Simulation summary

transition-state theory on HSE06-D3(BJ)//r2SCAN+rVV10 with a ωB97M-V cluster correction gives the etch step (*Si)GeH2(OH) + HCl(g) → *SiH + GeH2Cl(OH)(g) (HCl breaking the last Ge-Si back bond) on Si(111) surface with each topmost Si atom bonded to one H atom (periodic slab with a lateral area of 1.15 nm²) (remark: r2SCAN+rVV10 missed its lab check on barriers) a log10(r/s⁻¹) for barrier crossing per vacant site from the gas at 1 Torr and 25 °C of -23.3, a log10(r/s⁻¹) for barrier crossing per vacant site from the gas at 1 Torr and 250 °C of -12.2, a log10(r/s⁻¹) for barrier crossing per vacant site from the gas at 1 Torr and 600 °C of -6.2, a base-10 logarithm of the first-order rate constant in s⁻¹ for reaction of the adsorbed reactant at 25 °C of -19.4, a base-10 logarithm of the first-order rate constant in s⁻¹ for reaction of the adsorbed reactant at 250 °C of -5.8 and a base-10 logarithm of the first-order rate constant in s⁻¹ for reaction of the adsorbed reactant at 600 °C of 1.4.